{"compound": "amorphous Ga-Zn oxide (Ga:Zn = 1:1)", "system": "Zn atom (bonded to 4 O; 3.65 Å from the defect) (the higher in shift of 2 such) at interstitial H (charge +1; as a hydroxyl; nearest metals Ga at 2.4 Å, Zn at 2.4 Å, Ga at 3.0 Å, Zn at 3.1 Å and Zn at 3.5 Å)", "method": "r²SCAN", "remark": "not checked against measurements; a learned potential made the glass; without the cell's charged background, about 0.2 eV higher per unit of positive charge; with the core hole its sign may differ", "initial-state Zn 1s core-level shift (CLS) from the mean Zn binding energy in the defect-free film [eV]": 0.37, "change in the atom's initial-state Zn 1s binding energy on introducing the defect [eV]": -0.01}